DFT results

At the r2SCAN level, the (101) facet of bismuth oxytelluride (Bi₂O₂Te) (space group #139) (11.5 Å film) shows an electron affinity χ of 3.30 eV.
According to PBEsol, a slab model of the (110) surface of indium monoarsenide (InAs) (about 9 Å thick, with Sb for the outermost As) has an electron affinity χ of 3.86 eV.
According to WC, the (10-11) facet of indium sulphide (In₂S₃) (space group #167) (11.0 Å film) has an electron affinity χ of 5.46 eV.
According to PBE+D3(BJ)+SOC, a sheet of CuI (space group P3m1) (3 layers) has an electron affinity χ of 2.52 eV. When CuI (F-43m) is measured, the electron affinity is 3 eV.
According to PBEsol, the (11-20) facet of KHgSb (space group #194) (9.6 Å film) has an electron affinity χ of 3.15 eV.
At the PBEsol level, a 2D form of ordered In₀.₅Ga₀.₅Se₀.₅Te₀.₅ (remark: doubtful) shows an electron affinity χ of 4.49 eV.
According to PBE, the (11-20) facet of CaCd₂As₂ (space group #164) (6.7 Å film) has an electron affinity χ of 4.20 eV.
At the PBEsol level, the (11-20) facet of ordered Cd₀.₅Zn₀.₅O (space group #156) (6.8 Å film) shows an electron affinity χ of 4.98 eV.
At the PBEsol level, the (010) facet of stannous sulfide (SnS) (space group #62) (10.0 Å film) shows an electron affinity χ of 4.22 eV. Measurements on SnS (Pnma) find an electron affinity of 3.65 eV (single crystal, 300 K, XPS and IPES).
According to AM05, the (110) facet of Zn₃SO₂ (space group #36) (15.3 Å film) has an electron affinity χ of 4.48 eV.
At the PBE level, the (110) surface of zinc-blende CdSe (space group F-43m) (8.8 Å film) shows an electron affinity χ of 4.39 eV. In the lab, CdSe (wurtzite, P63mc) shows an electron affinity of 4.95 eV (300 K).
At the PBEsol level, the (010) facet of ordered Al₀.₅Ga₀.₅P₀.₅As₀.₅ (space group #26) (20.4 Å film) shows an electron affinity χ of 4.23 eV.
According to PBE, the (0001) facet of alpha-quartz silicon(IV) oxide (space group #154) (7.4 Å film) has an electron affinity χ of 4.97 eV. As measured, SiO2 (phase not stated) has an electron affinity of 0.9 eV.
According to HSE06@PBE, the (11-20) facet of BeZnSe₂ (space group #156) (3.9 Å film) has an electron affinity χ of 2.67 eV.
According to HSE06@PBE, the (010) facet of ordered Ge₀.₅Si₀.₅O₂ (space group #14) (8.6 Å film) has an electron affinity χ of 4.99 eV.
According to PBE, the (100) surface of Cd4HgTe5 (space group Imm2) (6.9 Å film) has an electron affinity χ of 3.68 eV.
According to PBEsol, the (11-20) facet of PbSnSSe (space group #156) (4.1 Å film) has an electron affinity χ of 3.52 eV.
According to revPBE+D3(BJ), the (11-20) facet of sodium bismuth disulfide (NaBiS₂) (space group #166) (16.1 Å film) has an electron affinity χ of 3.14 eV.
According to PBEsol, the (001) facet of magnesium dicarbide (MgC₂) (space group #139) (5.6 Å film) has an electron affinity χ of 3.60 eV.
According to HSE03, the (100) facet of InBiGaAlSb₄ (space group #82) (15.9 Å film) (remark: doubtful: the cell's symmetry or starting geometry may have kept it from a lower structure) has an electron affinity χ of 4.53 eV.
At the r2SCAN level, the (11-20) facet of ordered Si₀.₅Ge₀.₂₅Sn₀.₂₅ (space group #156) (8.1 Å film, hydrogen-capped) shows an electron affinity χ of 3.21 eV.
At the PBEsol level, the (100) facet of MgZn₂Te₃ (space group #44) (10.9 Å film) shows an electron affinity χ of 3.44 eV.
At the PBEsol level, the (010) surface of GeSi2N4 (space group P21/m) (4.4 Å film) shows an electron affinity χ of 5.31 eV.
At the PBE level, the (100) surface of BaSrZr2O6 (space group I-42m) (8.8 Å film) shows an electron affinity χ of 2.15 eV.
At the PBE+D3(BJ) level, the (110) facet of chalcopyrite copper indium selenide (space group #122) (6.2 Å film) shows an electron affinity χ of 4.07 eV. Measurements on CuInSe2 (I-42d) find an electron affinity of 4.6 eV.
According to HSEsol, the (111) surface of vacancy-ordered double perovskite Rb2TiCl6 (space group Fm-3m) (11.8 Å film) has an electron affinity χ of 4.18 eV.
According to PBE+D3, the (10-10) facet of Al₅GaN₆ (space group #157) (9.4 Å film) has an electron affinity χ of 3.03 eV.
At the TPSS level, the (001) surface of rutile TiO2 (space group P42/mnm) (7.4 Å film) shows an electron affinity χ of 4.04 eV. Experimentally, TiO2 (rutile, P42/mnm) has an electron affinity of 4 eV (single crystal, derived from Au barrier height, assuming effective mass 9 m0, Au Schottky barrier).
According to r2SCAN, the (11-20) facet of ordered In₀.₅Ga₀.₅P (space group #156) (4.0 Å film) has an electron affinity χ of 3.71 eV.
At the LDA level, a 2D form of ordered InSe₀.₅S₀.₅ (space group #186) (2 layers) (remark: doubtful) shows an electron affinity χ of 5.36 eV.
At the LDA level, a 2D form of antimony(III) selenide (Sb₂Se₃) (space group #62) (2 layers) shows an electron affinity χ of 4.34 eV. In the lab, Sb2Se3 (Pnma) shows an electron affinity of 4.15 eV.
According to PBEsol, the (010) facet of ordered Mg₀.₂₅Cd₀.₇₅O (space group #38) (8.7 Å film) has an electron affinity χ of 5.39 eV.